Computed values

Calculations on a free-standing (101) film of 8 cation layers cut from polar orthorhombic (Pca21) Hf0.5Zr0.5O2 (polar axis c, Hf and Zr in alternate planes, with 3 × (O replaced by 2 F) on each face per 37 Å² cell) with LDA on r2SCAN+rVV10 geometries (remark: not checked against measurements; it may have no barrier to the lower form; only metastable) yield a vacuum level difference between the polar faces (positive minus negative) of -1.25 eV.
Calculations on a free-standing (0001) film of 6 cation layers cut from wurtzite (P63mc) GaN (2×2 cell, with 1 × (F⁻ added on the positive face and H⁺ added on the negative face) per 35 Å² cell) with PBEsol on r2SCAN+rVV10 geometries (remark: not checked against measurements; the relaxation didn't fully converge; unsure, as the film's gap is nearly or fully closed in r2SCAN+rVV10; without spin, though a triplet is lower in r2SCAN+rVV10; it may have no barrier to the lower form; sensitive to the arrangement of H; only metastable) yield a vacuum level difference between the polar faces (positive minus negative) of -0.49 eV.
With LDA on r2SCAN+rVV10 geometries, we obtain for a free-standing (011) film of 12 cation layers cut from polar orthorhombic (Pca21) ZrO2 (polar axis c, with 3 H2O taken up on each face and 1 × (H⁺ taken off on the positive face and H⁺ added on the negative face) per 38 Å² cell) (remark: not checked against measurements; some molecules are loosely bound and turn easily; sensitive to the arrangement of H) a vacuum level difference between the polar faces (positive minus negative) of -0.66 eV.
Calculations on a substrate-free film of 6 cation layers cut parallel to (0001) from a wurtzite-type ZnO crystal (P63mc) (1 each of F⁻ and H⁺ adsorbed on the positive and negative surfaces, respectively, per 2×2 cell of 36 Å²) with r2SCAN+rVV10 (remark: not checked against measurements; unsure, as the film's gap is nearly or fully closed in r2SCAN+rVV10; sensitive to the arrangement of H) yield a vacuum level difference between the polar faces (positive minus negative) of -2.43 eV.
Calculations on a freestanding HfO₂ membrane with (101) faces and 8 cation layers, derived from the polar oIII polymorph (Pca2_1) (unpassivated film, in-plane lattice biaxially strained by +1.5%, c is the polar axis) with r2SCAN on r2SCAN+rVV10 geometries (remark: not checked against measurements; it may have no barrier to the lower form; only metastable) yield a vacuum level difference between the polar faces (positive minus negative) of -1.62 eV.